ωB97M-V/SMD//B3LYP-D4 gives the CdSe cluster model Cd(OH)(H₂O)₂-SeH in the intermediate state of its Cd–Se bond-breaking reaction with HF in water (3 further explicit waters, etchant at 1 mol/L, a path on which the metal first binds the new group; at this point: with the bond whole and a new group other than water on the metal) a Wiberg bond order (WBO) of the cadmium–selenium bond to the leaving group of 0.47, a charge of the central Cd in Knizia's intrinsic atomic orbital scheme of 1.46 e, an IAO-derived partial atomic charge on the Se being displaced of -0.74 e and a Wiberg bond index (WBI) for the new Cd-F bond of 0.11.